1. clean W(110) surface, reaction [C4H10N]* + HfCp(NMe2)3 → NMe2* + [C4H10N]Hf(C5H5)(NMe2)2 (HfCp(NMe2)3 = (cyclopentadienyl)tris(dimethylamido)hafnium) at a full inhibitor layer of butylamine (bound by BuNH2 → C4H10N* + ½ H2; 6.1 per nm²), less one molecule per cell,, 1.48 nm² supercell, gas pressure 10 Pa: transition-state theory on rev-vdW-DF2//r2SCAN+rVV10 (remark: not checked against measurements; from a constrained structure, not a true saddle; the final products' energy is unknown; with estimated vibrations) log10 of the site-normalized net reaction rate in s⁻¹ at 150 °C, with competing channels neglected -97.3, log10 of the site-normalized net reaction rate in s⁻¹ at 250 °C, with competing channels neglected -80.1, log10 of the site-normalized net reaction rate in s⁻¹ at 350 °C, with competing channels neglected -68.4
2. amorphous HfO2 with 6.7 OH per nm², reaction [CH3S]* + HfCp(NMe2)3 → NMe2* + [CH3S]Hf(C5H5)(NMe2)2 (HfCp(NMe2)3 = (cyclopentadienyl)tris(dimethylamido)hafnium) at a full inhibitor layer of methanethiol (bound by MeSH + OH* → CH3S* + H2O; 3.3 per nm²), less one molecule per cell,, 1.19 nm² cell, gas at 10 Pa: transition-state theory on rev-vdW-DF2//r2SCAN+rVV10 (remark: not checked against measurements; one patch of a glass that a learned potential made; with estimated vibrations) log10 of the site-normalized net reaction rate in s⁻¹ at 150 °C, with competing channels neglected -7.6, log10 of the site-normalized net reaction rate in s⁻¹ at 250 °C, with competing channels neglected -7.1, log10 of the site-normalized net reaction rate in s⁻¹ at 350 °C, with competing channels neglected -6.7
3. OH-terminated amorphous SiO2 (4.1 OH nm⁻²), reaction RuCpEt(CO)2 → Ru(C5H5)Et(CO)* + CO (RuCpEt(CO)2 = dicarbonyl(cyclopentadienyl)(ethyl)ruthenium) at a full inhibitor layer of (dimethylamino)trimethylsilane (bound by SiMe3(NMe2) + H* → SiC3H9* + C2H7N; 2.8 per nm²), 1.45 nm² supercell, gas pressure 10 Pa: transition-state theory on rev-vdW-DF2//r2SCAN+rVV10 (remark: not checked against measurements; from a constrained structure, not a true saddle; one patch of a glass that a learned potential made; the final products' energy is unknown; the slab has a lower form; with estimated vibrations) log10 of the site-normalized net reaction rate in s⁻¹ at 150 °C, with competing channels neglected -53.1, log10 of the site-normalized net reaction rate in s⁻¹ at 250 °C, with competing channels neglected -43.1, log10 of the site-normalized net reaction rate in s⁻¹ at 350 °C, with competing channels neglected -36.3
4. clean TiN(100), reaction [C4H9S]* + W(CO)6 → [C4H9S]W(CO)5* + CO at a full inhibitor layer of butanethiol (bound by BuSH → C4H9S* + ½ H2; 5.6 per nm²), 1.78 nm² supercell, gas pressure 10 Pa: transition-state theory on optB88-vdW//r2SCAN+rVV10 (remark: not checked against measurements; from a constrained structure, not a true saddle; its electronic state is in doubt; the final products' energy is unknown; the reference layer relaxed to a lower form; with estimated vibrations) log10 of the site-normalized net reaction rate in s⁻¹ at 150 °C, with competing channels neglected -59.6, log10 of the site-normalized net reaction rate in s⁻¹ at 250 °C, with competing channels neglected -48.6, log10 of the site-normalized net reaction rate in s⁻¹ at 350 °C, with competing channels neglected -41.1
5. OH-terminated amorphous Al2O3 (7.2 OH nm⁻²), reaction [C2H2N3]* + Mo(CO)6 → [C2H2N3]Mo(CO)5* + CO at a full inhibitor layer of 1,2,4-triazole (bound by triazole + OH* → C2H2N3* + H2O; 2.7 per nm²), less one molecule per cell,, 1.11 nm² supercell, gas pressure 10 Pa: transition-state theory on rev-vdW-DF2//r2SCAN+rVV10 (remark: not checked against measurements; an unconfirmed saddle; one patch of a glass that a learned potential made; the separated products may be too high; the slab has a lower form; with estimated vibrations) log10 of the site-normalized net reaction rate in s⁻¹ at 150 °C, with competing channels neglected -10.7, log10 of the site-normalized net reaction rate in s⁻¹ at 250 °C, with competing channels neglected -8.6, log10 of the site-normalized net reaction rate in s⁻¹ at 350 °C, with competing channels neglected -7.1
6. non-crystalline Si3N4 with 4.3 surface NH2 and 4.3 surface NH per square nanometer, reaction [C2H3O2]* + Ru(C6H6)(chd) → [C2H3O2]Ru(C6H6)* + chd (Ru(C6H6)(chd) = (benzene)(1,3-cyclohexadiene)ruthenium) at a full inhibitor layer of acetic acid (bound by AcOH + NH2* → C2H3O2* + NH3; 4.3 per nm²), 1.16 nm² supercell, gas pressure 10 Pa: transition-state theory on r2SCAN+rVV10 (remark: not checked against measurements; from a constrained structure, not a true saddle; its edge-sharing tetrahedra may be unusually reactive; one patch of a glass that a learned potential made; the slab has a lower form; the true top may be higher; with estimated vibrations) log10 of the site-normalized net reaction rate in s⁻¹ at 150 °C, with competing channels neglected -33.0, log10 of the site-normalized net reaction rate in s⁻¹ at 250 °C, with competing channels neglected -26.8, log10 of the site-normalized net reaction rate in s⁻¹ at 350 °C, with competing channels neglected -22.6
7. clean Mo(110) surface, reaction Mo(NtBu)2(NMe2)2 → Mo(NtBu)(NMe2)2* + NtBu* (Mo(NtBu)2(NMe2)2 = bis(tert-butylimido)bis(dimethylamido)molybdenum) at a full inhibitor layer of acetylacetone (enol) (bound by Hacac → C5H7O2* + ½ H2; 3.3 per nm²), 1.54 nm² supercell, gas pressure 10 Pa: transition-state theory on rev-vdW-DF2//r2SCAN+rVV10 (remark: not checked against measurements; from a constrained structure, not a true saddle; its electronic state is in doubt; the final products' energy is unknown; the inhibitors move aside, over an unknown barrier; with estimated vibrations) log10 of the site-normalized net reaction rate in s⁻¹ at 150 °C, with competing channels neglected -79.6, log10 of the site-normalized net reaction rate in s⁻¹ at 250 °C, with competing channels neglected -65.6, log10 of the site-normalized net reaction rate in s⁻¹ at 350 °C, with competing channels neglected -56.1
8. OH-terminated amorphous TiO2 (4.1 OH nm⁻²), reaction O-H* + Hf(NMe2)4 → O-Hf(NMe2)3* + HNMe2 (Hf(NMe2)4 = tetrakis(dimethylamido)hafnium) at a full inhibitor layer of trimethoxy(propyl)silane (bound by Si(nPr)(OMe)3 + H* → SiC5H13O2* + CH4O; 2.0 per nm²), less one molecule per cell,, 1.46 nm² supercell, gas pressure 10 Pa: transition-state theory on optB88-vdW//r2SCAN+rVV10 (remark: not checked against measurements; from a constrained structure, not a true saddle; one patch of a glass that a learned potential made; with estimated vibrations) log10 of the site-normalized net reaction rate in s⁻¹ at 150 °C, with competing channels neglected 4.1, log10 of the site-normalized net reaction rate in s⁻¹ at 250 °C, with competing channels neglected 3.7, log10 of the site-normalized net reaction rate in s⁻¹ at 350 °C, with competing channels neglected 2.3
9. bare Ru(0001), reaction CHO2* → H* + CO2 at a full inhibitor layer of HCOOH (bound by HCOOH → CHO2* + ½ H2; 7.6 per nm²), 1.57 nm² cell: transition-state theory on rev-vdW-DF2//r2SCAN+rVV10 (remark: r2SCAN+rVV10 missed its lab check on layers' densities and losses; a higher saddle may lie on the way) log10 of the site-normalized net reaction rate in s⁻¹ at 150 °C, with competing channels neglected 3.7, log10 of the site-normalized net reaction rate in s⁻¹ at 250 °C, with competing channels neglected 5.5, log10 of the site-normalized net reaction rate in s⁻¹ at 350 °C, with competing channels neglected 6.8, log10 of the site-normalized net reaction rate in s⁻¹ at 450 °C, with competing channels neglected 7.7
10. clean Cu(111) surface, reaction SiMe2(nOct)(NMe2) → SiMe2(nOct)* + NMe2* (SiMe2(nOct)(NMe2) = (dimethylamino)dimethyl(octyl)silane), 1.48 nm² supercell, gas pressure 10 Pa: transition-state theory on rev-vdW-DF2//r2SCAN+rVV10 (remark: this method missed its lab check on sticking probabilities; crowded by its periodic images; the product can fall back, so it assumes a further step that takes 1 s; with estimated vibrations) log10 of the site-normalized net reaction rate in s⁻¹ at 150 °C, with competing channels neglected -9.8, log10 of the site-normalized net reaction rate in s⁻¹ at 250 °C, with competing channels neglected -10.8, log10 of the site-normalized net reaction rate in s⁻¹ at 350 °C, with competing channels neglected -11.9, log10 of the site-normalized net reaction rate in s⁻¹ at 450 °C, with competing channels neglected -12.7
11. H/Si(110) (1 H on each first-layer Si), reaction Si-H* + PH3 → Si-PH2* + H2, 1.25 nm² supercell, gas pressure 10 Pa: transition-state theory on HSE06-D3(BJ)//r2SCAN+rVV10 (remark: r2SCAN+rVV10 missed its lab check on sticking probabilities; with estimated vibrations) log10 of the site-normalized net reaction rate in s⁻¹ at 150 °C, with competing channels neglected -21.1, log10 of the site-normalized net reaction rate in s⁻¹ at 250 °C, with competing channels neglected -16.7, log10 of the site-normalized net reaction rate in s⁻¹ at 350 °C, with competing channels neglected -13.7, log10 of the site-normalized net reaction rate in s⁻¹ at 450 °C, with competing channels neglected -11.5
12. OH-terminated amorphous Ta2O5 (4.7 OH nm⁻²), reaction O-[C5H13O2Si]* + HfCl4 → O-HfCl3* + [C5H13O2Si]Cl at a full inhibitor layer of trimethoxy(propyl)silane (bound by Si(nPr)(OMe)3 + H* → SiC5H13O2* + CH4O; 1.6 per nm²), less one molecule per cell,, 1.27 nm² supercell, gas pressure 10 Pa: transition-state theory on optB88-vdW//r2SCAN+rVV10 (remark: not checked against measurements; one patch of a glass that a learned potential made; the slab has a lower form; with estimated vibrations) log10 of the site-normalized net reaction rate in s⁻¹ at 150 °C, with competing channels neglected -17.0, log10 of the site-normalized net reaction rate in s⁻¹ at 250 °C, with competing channels neglected -11.2, log10 of the site-normalized net reaction rate in s⁻¹ at 350 °C, with competing channels neglected -8.0